ωB97M-V/SMD//B3LYP-D4 gives cleavage of the Si–O bond by the oxygen atom of NH₂OH in a SiF₃-OSi(OH)₃ cluster representing SiO₂ in water (3 further explicit waters, etchant at 1 mol/L, associative path) (remark: this method missed its lab check) a relative Gibbs energy of the post-reaction complex (25 °C, separated reactants as zero) of -13.6 kJ mol⁻¹.

ωB97M-V/C-PCM//B3LYP-D4 gives the aqueous cleavage of the Si-O bond of SiF3-OB(OH)2 (a cluster model of borosilicate glass) by water (helped by H3PO4) (3 further explicit waters, etchant at 1 mol/L, associative path) (remark: this method missed its lab check) a relative Gibbs energy of the post-reaction complex (25 °C, separated reactants as zero) of 9.3 kJ mol⁻¹.